First-principles data

DFT-LDA run on B4PAsSb2 [I-42m, No. 121] finished: hole effective mass (harmonic mean over directions) = 0.238 m₀
BLYP run on CdS [P6_3mc, No. 186] finished: hole effective mass (harmonic mean over directions) = 0.318 m₀ [measured: CdS (wurtzite, P63mc): hole mass 0.8 m_e]
AM05 run on ordered CdS0.5Se0.5 [P-4m2, No. 115], under uniaxial strain of -1% in the [001] direction finished: hole effective mass (harmonic mean over directions) = 0.203 m₀, strain energy per atom = 0.363 meV atom⁻¹, tension-positive uniaxial stress = -0.302 GPa
GGA-PBEsol run on MgZn2S2Te [P3m1], on the lattice of CdZn2S2Te finished: hole effective mass (harmonic mean over directions) = 0.255 m₀
DFT-LDA run on InAl2PAs2 [I-4m2, No. 119], (001) biaxial strain, ε = +1.5% finished: hole effective mass (harmonic mean over directions) = 0.201 m₀, strain energy per atom = 3.352 meV atom⁻¹, half-trace of the in-plane stress tensor (compression negative) = 1.522 GPa
GGA-PBEsol run on ZnO [F-43m, No. 216] finished: hole effective mass (harmonic mean over directions) = 0.328 m₀, Hill shear modulus = 39.57 GPa, Young's modulus E in the Hill approximation = 108.8 GPa, elastic stiffness constant C11 = 170.6 GPa, elastic stiffness constant C12 = 132.4 GPa [measured: ZnO (P63mc): shear modulus 44.2 GPa, Young's modulus 123 GPa; ZnO (wurtzite, P63mc): hole mass 0.59 m_e]
GLLB-SC run on ordered In0.5Al0.5P [P-4m2, No. 115] finished: hole effective mass (harmonic mean over directions) = 0.302 m₀
r²SCAN+D3(BJ) run on ZnSe, (001) biaxial strain, ε = +1.5% finished: hole effective mass (harmonic mean over directions) = 0.276 m₀, strain energy per atom = 2.685 meV atom⁻¹, half-trace of the in-plane stress tensor (compression negative) = 1.194 GPa [measured: unstrained ZnSe (F-43m): hole mass 0.6 m_e (density-of-states)]
MS2 run on ceria (CeO2) [Fm-3m, No. 225], (001) biaxial strain, ε = -1.5% (remark: doubtful) finished: hole effective mass (harmonic mean over directions) = 1.381 m₀
GGA-PBE run on GaBNP [P3m1, No. 156], (0001) biaxial strain, ε = +1.5% finished: hole effective mass (harmonic mean over directions) = 0.390 m₀
GLLB-SC run on ordered Sc0.5Al0.5N [R-3m, No. 166], (0001) biaxial strain, ε = +0.8% finished: hole effective mass (harmonic mean over directions) = 0.581 m₀
GGA-PBEsol run on ordered Na1.75Li0.25S [P-43m, No. 215] (remark: doubtful) finished: hole effective mass (harmonic mean over directions) = 0.943 m₀
GGA-PBEsol run on MgZnSe2 [P3m1] finished: hole effective mass (harmonic mean over directions) = 0.334 m₀, Hill shear modulus = 18.99 GPa, Young's modulus E in the Hill approximation = 51.11 GPa, elastic stiffness constant C11 = 82.38 GPa, elastic stiffness constant C12 = 43.80 GPa
GGA-PBEsol run on 6H-SiC [P6_3mc, No. 186], under uniaxial strain of -1.5% in the [0001] direction finished: hole effective mass (harmonic mean over directions) = 0.516 m₀, strain energy per atom = 4.074 meV atom⁻¹, tension-positive uniaxial stress = -8.220 GPa [measured: unstrained SiC (6H, P63mc): hole mass 1 m_e (single overall value)]
r²SCAN run on cubic BAs, (111) biaxial strain, ε = +2.4% finished: hole effective mass (harmonic mean over directions) = 0.238 m₀, strain energy per atom = 17.50 meV atom⁻¹, half-trace of the in-plane stress tensor (compression negative) = 8.178 GPa
r²SCAN run on rock-salt CaS [Fm-3m], at 2 GPa finished: hole effective mass (harmonic mean over directions) = 0.499 m₀
WC run on ordered Sc0.5In0.5N [P-4m2, No. 115] finished: hole effective mass (harmonic mean over directions) = 1.085 m₀
SCAN run on ordered AlP0.5Sb0.5 [P-4m2, No. 115], at p = 2 GPa finished: hole effective mass (harmonic mean over directions) = 0.258 m₀
r²SCAN run on LiBaAs [P-6m2, No. 187], at p = 0.5 GPa finished: hole effective mass (harmonic mean over directions) = 0.234 m₀
GGA-PBE run on cristobalite-type BAsO4 [I-4, No. 82], at p = 3 GPa (remark: doubtful) finished: hole effective mass (harmonic mean over directions) = 2.337 m₀
GGA-PBEsol run on ordered Rb0.5Li0.5I [P4/mmm, No. 123] finished: hole effective mass (harmonic mean over directions) = 0.837 m₀, Hill shear modulus = 6.75 GPa, Young's modulus E in the Hill approximation = 17.49 GPa, maximum zone-centre phonon frequency ω_max of the modelled cell = 123.2 cm-1, polycrystalline Poisson's ratio ν (Hill average) = 0.294, speed of sound (longitudinal, polycrystalline) = 2.531 km s⁻¹
r²SCAN run on GaAl2N3 [I-4m2, No. 119] (remark: doubtful) finished: hole effective mass (harmonic mean over directions) = 0.598 m₀
GGA-PBEsol run on Al2InN3 [P-3m1, No. 164] (remark: doubtful) finished: hole effective mass (harmonic mean over directions) = 0.678 m₀
AM05 run on antifluorite Na2Se [Fm-3m] finished: hole effective mass (harmonic mean over directions) = 0.783 m₀